DFT results

When HgGeTe (0001) (No. 156) (Hg termination above Ge) is calculated with r2SCAN+rVV10, the workfunction is 3.65 eV.
We ran r2SCAN on the (001) surface of URh2Ge2 (I4/mmm) (ending in half a plane of U over Ge) and found that its workfunction is 2.89 eV.
When the (110) surface of L12 Ni3Ge (Pm-3m) (ending in half a plane of Ni over NiGe) is calculated with r2SCAN, the workfunction is 4.32 eV.
We ran r2SCAN+rVV10 on ordered SnTe0.25Se0.75 (100) (No. 6) (Sn termination above 2 Se, Sn and Sn) and found that its workfunction is 3.98 eV.
When Ba2Ag4In3Sn (100) (No. 115) (BaAg2In2 termination above BaAg2InSn) is calculated with r2SCAN, the workfunction is 3.53 eV.
When Sc4Pd2AuZn (0001) (No. 166) (a half layer of Au termination above Sc) is calculated with r2SCAN, the workfunction is 3.38 eV.
When LaZn5 (10-10) (No. 191) (a half layer of Zn termination above LaZn) is calculated with r2SCAN, the workfunction is 3.67 eV.
When Sr2RhO4 (101) (No. 139) (a half layer of O termination above Sr) is calculated with r2SCAN, the workfunction is 3.16 eV.
We ran r2SCAN on Ti3As (001) (No. 86) (Ti (out of TiAs) termination above As (out of TiAs) and Ti) and found that its workfunction is 3.86 eV.
We ran r2SCAN on C15 LuRh2 (111) (a half layer of Lu termination above 3 Rh) and found that its workfunction is 3.25 eV.
When FeCo3 (111) (No. 225) (a half layer of Fe termination above Co) is calculated with r2SCAN, the workfunction is 4.20 eV.
We ran r2SCAN on GaV2O5 (010) (No. 2) (2 O termination above V2O2) and found that its workfunction is 4.49 eV.
When Cu7Si (100) (No. 225) (4 Cu termination above Cu3Si) is calculated with r2SCAN, the workfunction is 4.55 eV.
When Ti4O (011) (No. 47) (2 Ti termination above Ti2O) is calculated with r2SCAN, the workfunction is 3.97 eV.
We ran r2SCAN on TiP2 (001) (No. 62) (a half layer of P termination above P) and found that its workfunction is 5.10 eV.
When Zr3ZnIn2 (100) (No. 123) (3 Zr termination above ZnIn2) is calculated with r2SCAN, the workfunction is 3.25 eV.
We ran r2SCAN on the (001) surface of Mo2CoB2 (Immm) (ending in half a plane of CoB2 over Mo) and found that its workfunction is 5.25 eV.
We ran r2SCAN on TbCu4In (111) (No. 216) (Tb termination above Cu) and found that its workfunction is 2.96 eV.
When Ba3Si4 (001) (No. 136) (a half layer of Ba termination above Ba) is calculated with r2SCAN, the workfunction is 2.35 eV.
We ran r2SCAN on YRh2Si2 (103) (No. 139) (Rh termination above Si) and found that its workfunction is 4.20 eV.
When La3C3Cl2 (010) (No. 14) (C termination above Cl) is calculated with r2SCAN, the workfunction is 2.21 eV.
When Ti6ON2 (10-10) (No. 162) (a half layer of Ti2O termination above Ti2N) is calculated with r2SCAN, the workfunction is 3.21 eV.
We ran r2SCAN on CaYPt4Si4 (001) (No. 99) (a half layer of Ca termination above Si) and found that its workfunction is 2.16 eV.
When the (103) surface of TaP (I41md) (ending in P over TaP) is calculated with r2SCAN, the workfunction is 4.90 eV.